RPBE//rev-vdW-DF2 predicts that CH3C(O)CC(CH3)O on Ir(111) (remark: the same calculation in rev-vdW-DF2 missed its lab check) has a formation energy referenced to gas-phase CH4, H2O and H2 of 6.55 eV.

DD-PBE0 predicts that Cl on O's site in amorphous InGaZnO4 of low density (5.24 g/cm³) (at an O site originally bonded to Ga at 1.82 Å, Zn at 1.90 Å, In at 2.11 Å, Fermi level at the conduction band minimum, against ½Cl2 and ½O2) (remark: a learned potential made the glass; not checked against measurements; one site in one model) has a formation energy of the defect in the +1 charge state of 2.32 eV.

optB88-vdW//rev-vdW-DF2 predicts that SiH3SiH2 on Ru(10-15) (remark: the same calculation in rev-vdW-DF2 missed its lab check; an adsorbate has partly split; some starts fell apart, so it may be short-lived) has a formation energy relative to SiH4(g) and H2(g) of -3.73 eV.

optB88-vdW//rev-vdW-DF2 gives Mo(cyclo[CCHCHCHCHCH])(CO)3 adsorbed on Mo(110) precovered with 11.4 O per nm² (simulation cell of 1.75 nm² in the surface plane) (remark: the same calculation in rev-vdW-DF2 missed its lab check on clean surfaces; the layer has a lower arrangement that the search missed) a reaction energy to form it from solid molybdenum and gaseous CH4, H2O and H2 of 10.96 eV and a change in E_ads with respect to the pristine surface (positive = less strongly bound) of 3.58 eV.

RPBE//rev-vdW-DF2 predicts that MoO(NH)(OH)Cl2 adsorbed on the Mo/N-terminated (001) surface of β-Mo2N (remark: the same calculation in rev-vdW-DF2 missed its lab check) has a formation energy referenced to solid Mo and gas-phase HCl, NH3, H2O and H2 of -3.86 eV.

HSE06 (relaxed in HSE06) gives interstitial N2 in a-InGaZnO with In:Ga:Zn = 1:3:2 (site beside a cavity, molecular N2 when q = 0, metal-bonded through only one N, N–Zn bond length 2.29 Å, n-type limit with EF at the CBM, vs. N2 gas) (remark: a learned potential made the glass; not checked against measurements; without dispersion; one site in one model) a formation energy of the defect in the 0 charge state of 1.96 eV.

RPBE//rev-vdW-DF2 gives the CH3NC(CH3)NCH adsorbate on the Al/Ni-terminated NiAl(110) facet (remark: the same calculation in rev-vdW-DF2 missed its lab check) a formation energy referenced to gas-phase CH4, NH3 and H2 of 6.34 eV.

rev-vdW-DF2 gives acac adsorbed on Al-terminated RuAl(100) (acac: acetylacetonate) (remark: this method missed its lab check) a formation energy referenced to gas-phase CH4, H2O and H2 of 2.84 eV.